Simulation summary

Q: What does r²SCAN with HSE06 band edges give for O vacancy in spinel ZnIn2O4 [Fd-3m] (in the growth that favours it most) (remark: further charges may be stable)?
A: The E_form at the VBM (q = +2) is -3.55 eV, the E_form at the VBM (q = +1) is -1.32 eV and the E_form at the VBM (q = 0) is 1.23 eV.